Q: What does r2SCAN-D4/SMD//B3LYP-D4 with no outer waters give for the electrochemical reduction of [GeF(OH)4]⁻(aq) to [GeF(OH)2]⁻(aq) + 2 H2O by 2 e⁻ and 2 H⁺ (remark: the same calculation in ωB97M-V/SMD missed its lab check; the method's mean absolute error on like measurements is 0.26 V)?
A: The standard reduction potential vs SHE is -0.25 V.

Q: What does r2SCAN-D4/SMD//B3LYP-D4 with no outer waters and a literature proton hydration energy give for the aqueous half-reaction [CeF2(H2O)7]²⁺ + e⁻ ⇌ [CeF2(H2O)6]⁺ + H2O (remark: the same calculation in ωB97M-V/SMD missed its lab check; the method's mean absolute error on like measurements is 0.26 V; Ce's f orbital was held fixed, which can move it by several kJ/mol)?
A: The standard reduction potential vs SHE is 0.77 V.

Q: What does r2SCAN-D4/SMD//B3LYP-D4 with 12 explicit outer waters give for the electrochemical reduction of [GeF3(OH)2]⁻(aq) to [GeF3]⁻(aq) + 2 H2O by 2 e⁻ and 2 H⁺ (remark: the method's mean absolute error on like measurements is 0.30 V)?
A: The standard reduction potential vs SHE is -0.25 V.

Q: What does r2SCAN-D4/SMD//B3LYP-D4 with 12 explicit outer waters give for the aqueous half-reaction [VOF3(OH)(H2O)]⁻ + e⁻ ⇌ [VOF3(OH)]²⁻ + H2O (remark: the method's mean absolute error on like measurements is 0.30 V)?
A: The standard reduction potential vs SHE is 0.26 V.

Q: What does ωB97M-V/SMD//B3LYP-D4 with no outer waters give for the aqueous half-reaction [TiCl3(OH)(H2O)2] + H⁺ + e⁻ ⇌ [TiCl3(H2O)3] (remark: this method missed its lab check; the method's mean absolute error on like measurements is 0.49 V)?
A: The standard reduction potential vs SHE is 0.48 V.

Q: What does ωB97M-V/SMD//B3LYP-D4 with no outer waters give for the aqueous half-reaction [VOF3(H2O)]⁻ + H2O + H⁺ + e⁻ ⇌ [VF3(OH)(H2O)2]⁻ (remark: this method missed its lab check; the method's mean absolute error on like measurements is 0.49 V)?
A: The standard reduction potential vs SHE is 0.24 V.

Task: estimate the PBE0-D3(BJ)/SMD//B3LYP-D4 with no outer waters result for the half-cell reaction [TeO2(OH)4]²⁻(aq) + 2 H⁺(aq) + 2 e⁻ ⇌ [TeO3]²⁻(aq) + 3 H2O in water (remark: the same calculation in ωB97M-V/SMD missed its lab check; the method's mean absolute error on like measurements is 0.38 V).
Answer: standard reduction potential vs SHE 0.97 V

Task: estimate the LC-ωPBE-D3(BJ)/SMD//B3LYP-D4 with no outer waters and a literature proton hydration energy result for the electrode reaction [WF4(OH)(H2O)](aq) + e⁻ → [WF4(OH)(H2O)]⁻(aq) (remark: the same calculation in ωB97M-V/SMD missed its lab check; the method's mean absolute error on like measurements is 0.44 V).
Answer: standard reduction potential vs SHE -0.35 V

Task: estimate the PBE0-D3(BJ)/SMD//B3LYP-D4 with no outer waters and a literature proton hydration energy result for the aqueous half-reaction [TiCl(OH)3(H2O)2] + e⁻ ⇌ [TiCl(OH)3(H2O)2]⁻ (remark: the same calculation in ωB97M-V/SMD missed its lab check; the method's mean absolute error on like measurements is 0.38 V).
Answer: standard reduction potential vs SHE -0.96 V

Q: What does PBE0-D3(BJ)/SMD//B3LYP-D4 with 12 explicit outer waters give for the aqueous half-reaction [MoOCl2(OH)3]²⁻ + H⁺ + e⁻ ⇌ [MoCl2(OH)4]²⁻ (remark: the method's mean absolute error on like measurements is 0.19 V)?
A: The standard reduction potential vs SHE is -0.09 V.

Task: estimate the PBE0-D3(BJ)/SMD//B3LYP-D4 with no outer waters and a literature proton hydration energy result for the [WOF2(OH)(H2O)2]/[WF2(OH)3(H2O)]⁻ couple in aqueous solution (remark: the same calculation in ωB97M-V/SMD missed its lab check; the method's mean absolute error on like measurements is 0.38 V).
Answer: standard reduction potential vs SHE -1.17 V

Task: estimate the ωB97M-V/SMD//B3LYP-D4 with 12 explicit outer waters result for the aqueous reduction reaction [AsO2(HPO4)(OH)]²⁻ + 2 H⁺ + 2 e⁻ ⟶ [As(PO4)(OH)2]²⁻ + H2O (ligand, in any protonation state: phosphate) (remark: the method's mean absolute error on like measurements is 0.19 V).
Answer: standard reduction potential vs SHE 0.43 V

Task: estimate the PBE0-D3(BJ)/SMD//B3LYP-D4 with 12 explicit outer waters result for the aqueous half-reaction [Ce(NO3)(H2O)8]³⁺ + e⁻ ⇌ [Ce(NO3)(H2O)7]²⁺ + H2O (ligand, in any protonation state: nitrate) (remark: the method's mean absolute error on like measurements is 0.19 V).
Answer: standard reduction potential vs SHE 2.49 V

Task: estimate the ωB97M-V/SMD//B3LYP-D4 with no outer waters and a literature proton hydration energy result for the aqueous redox couple [Cu(C5H10NO2S)(H2O)3]⁺/[Cu(C5H10NO2S)(H2O)2], written as [Cu(C5H10NO2S)(H2O)3]⁺ + e⁻ ⇌ [Cu(C5H10NO2S)(H2O)2] + H2O (ligand, in any protonation state: L-methioninate) (remark: this method missed its lab check; the method's mean absolute error on like measurements is 0.49 V).
Answer: standard reduction potential vs SHE 0.30 V

Task: estimate the ωB97M-V/C-PCM//B3LYP-D4 with no outer waters result for the electrochemical reduction of [GeCl2(OH)3]⁻(aq) to [GeCl2(OH)]⁻(aq) + 2 H2O by 2 e⁻ and 2 H⁺ (remark: the same calculation in ωB97M-V/SMD missed its lab check).
Answer: standard reduction potential vs SHE -0.03 V

Task: estimate the r2SCAN-D4/SMD//B3LYP-D4 with 12 explicit outer waters result for the half-reaction [Te(OH)6](aq) + 2 e⁻ ⇌ [TeO3]²⁻(aq) + 3 H2O (remark: the method's mean absolute error on like measurements is 0.30 V).
Answer: standard reduction potential vs SHE 0.45 V

Task: estimate the ωB97M-V/SMD//B3LYP-D4 with no outer waters result for the aqueous half-reaction [WO2Cl(OH)3]²⁻ + H⁺ + e⁻ ⇌ [WOCl(OH)4]²⁻ (remark: this method missed its lab check; the method's mean absolute error on like measurements is 0.49 V).
Answer: standard reduction potential vs SHE -0.54 V

Task: estimate the r2SCAN-D4/SMD//B3LYP-D4 with 12 explicit outer waters result for the one-electron, one-H⁺ reduction of aqueous [TiCl(OH)(H2O)4]²⁺ giving [TiCl(H2O)5]²⁺ (remark: the method's mean absolute error on like measurements is 0.30 V).
Answer: standard reduction potential vs SHE -0.46 V

Q: What does DLPNO-CCSD(T)/CBS//B3LYP-D4 plus ωB97M-V/SMD solvation with no outer waters give for the half-cell reaction [GeF(OH)5]²⁻(aq) + 2 H⁺(aq) + 2 e⁻ ⇌ [GeOF(OH)]²⁻(aq) + 3 H2O in water (remark: the same calculation in ωB97M-V/SMD missed its lab check; the method's mean absolute error on like measurements is 0.29 V)?
A: The standard reduction potential vs SHE is -0.23 V.

Task: estimate the r2SCAN-D4/SMD//B3LYP-D4 with 12 explicit outer waters result for the electrode reaction [WOF4(H2O)](aq) + e⁻ → [WOF4(H2O)]⁻(aq) (remark: the method's mean absolute error on like measurements is 0.30 V).
Answer: standard reduction potential vs SHE -0.20 V

Q: What does r2SCAN-D4/SMD//B3LYP-D4 with 12 explicit outer waters give for the redox pair [MoOF(OH)3(H2O)]⁻ (oxidized form) / [MoF(OH)5]²⁻ (reduced form) in aqueous solution (remark: the method's mean absolute error on like measurements is 0.30 V)?
A: The standard reduction potential vs SHE is -1.09 V.

Q: What does PBE0-D3(BJ)/SMD//B3LYP-D4 with no outer waters give for the cathodic half-reaction [WOF4(OH)]⁻ + H⁺ + e⁻ → [WOF4(H2O)]⁻ in aqueous medium (remark: the same calculation in ωB97M-V/SMD missed its lab check; the method's mean absolute error on like measurements is 0.38 V)?
A: The standard reduction potential vs SHE is -0.35 V.

Q: What does ωB97M-V/C-PCM//B3LYP-D4 with no outer waters give for the cathodic half-reaction [WO2Cl2(OH)(H2O)]⁻ + H⁺ + e⁻ → [WOCl2(OH)2(H2O)]⁻ in aqueous medium (remark: the same calculation in ωB97M-V/SMD missed its lab check)?
A: The standard reduction potential vs SHE is -0.09 V.

Q: What does PBE0-D3(BJ)/SMD//B3LYP-D4 with no outer waters and a literature proton hydration energy give for the aqueous half-reaction [Cu(NH3)3(H2O)3]³⁺ + e⁻ ⇌ [Cu(NH3)3(H2O)2]²⁺ + H2O (remark: the same calculation in ωB97M-V/SMD missed its lab check; the method's mean absolute error on like measurements is 0.38 V)?
A: The standard reduction potential vs SHE is 2.75 V.